Calculated properties

r2SCAN meta-GGA predicts that an In atom (with a share of the trapped electrons; neighbours O at 2.14, 2.20 and 2.38 Å; nearest metal In at 3.33 Å; 2.53 Å from the defect) at interstitial H (charge -1; as a hydroxyl; nearest metals Ga at 2.4 Å, In at 2.5 Å, In at 2.7 Å, In at 2.9 Å and In at 3.0 Å) in amorphous ternary oxide containing indium and gallium in a mole ratio of 2 to 1 (remark: not checked against measurements; a learned potential made the glass; the structure isn't a minimum in HSE06; it may ionize in a larger cell; metals trap two of the electrons, and in HSE06 such forms are almost never as stable as charge +1; without the cell's charged background, about 0.2 eV higher per unit of positive charge; with the core hole its sign may differ) has an initial-state In 1s binding-energy shift (relative to its element's mean in the defect-free film) of -0.03 eV and an initial-state In 1s binding-energy shift (relative to the same atom without the defect) of -0.60 eV.